First-principles data

Crystal	Symmetry	Case	Functional	Remark	Result	observed
cubic ScRh4In3 intermetallic	Im-3m	(321) facet	DFT (r2SCAN)	-	surface energy per unit area 1.64 J m-2	-
trigonal CaHf2P3 (calcium hafnium phosphide)	P-3m1	(10-12) facet	DFT (r2SCAN)	on (10−12), N next to Hf, H to Hf and P	r2SCAN NH3* dissociation barrier 1.40 eV; r2SCAN NH3(g) dissociative chemisorption barrier 0.25 eV; transition-state (TS) energy for NH3 splitting at the r2SCAN level 0.248 eV	-
MgZnSeS	P3m1	Mo on Mg's site	the study of a defect in HSE06 (with r2SCAN's lattice and size correction)	-	donor ionisation energy EC − ED calculated with HSE06 0.98 eV; defect acceptor charge transition level (CTL) relative to EV from the HSE06 hybrid functional 2.16 eV; distance of the deepest charge transition level from the closer band edge, calculated with HSE06 0.98 eV	-
La5Pb3	P63/mcm	-	DFT (r2SCAN)	-	ΔHf -0.75 eV atom⁻¹	formation enthalpy = -575.7 kJ/mol (direct isoperibol calorimetry)
monoclinic Na3GaSe3 (sodium gallium selenide)	P21/c	-	hybrid DFT (HSE06)	-	computed direct gap Eg^dir 3.27 eV	-
orthorhombic Ca2Ga2O5 (calcium gallium oxide)	Ima2	-	G0W0 from r2SCAN	-	computed G₀W₀ quasiparticle band gap 4.84 eV	-
cubic BaSrZnTeO6	F-43m	-	hybrid DFT (HSE06)	-	computed E_gap 2.94 eV	-
hexagonal Th3P2Te	P63/mmc	-	DFT (r2SCAN)	-	net magnetization 0.00 μ_B/atom	-
rhombohedral NaNdS2 (sodium neodymium sulfide)	R-3m	-	hybrid DFT (HSE06)	4f levels left out	computed E_gap 3.00 eV	-
monoclinic RhSe2Cl7	P21/c	(11-1) facet	r2SCAN+rVV10	perhaps lowered by a distortion	surface energy per unit area 0.13 J m-2	-
otavite (CdCO3)	R-3c	-	DFT (r2SCAN)	-	calculated density 4.98 g/cm^3; E_coh 4.95 eV atom⁻¹	density = 4.96 g/cm³
rhombohedral TlBiTe2 (thallium bismuth telluride)	R-3m	start: r²SCAN	GW (G0W0 from r2SCAN)	-	computed E_gap 0.78 eV	-
orthorhombic Cr3C (chromium carbide)	Pnma	-	DFT-PBEsol	-	ΔHf -0.15 eV atom⁻¹	-
tetragonal CaSn4Te5 (calcium tin telluride)	I4/mmm	(001) facet, against: InP	band alignment in G0W0 (on r2SCAN's bands)	about 0.5 eV more on a face of like energy	G0W0 ionization potential 4.50 eV; EA (G0W0) 3.87 eV; G₀W₀ VBO for holes coming from InP -1.49 eV; limiting energy barrier from InP calculated with one-shot GW -1.49 eV	-
orthorhombic CuBi intermetallic	Pmma	-	r2SCAN+rVV10	-	mean E_vac for a set of vacancies 0.68 eV	-
Cr3GaC2	P63/mmc	-	DFT-PBEsol	-	calculated density 6.89 g/cm^3; decomposition energy ΔEd (compound minus competing phases) 76 meV atom⁻¹; DOS at the Fermi level 0.88 per eV per atom	-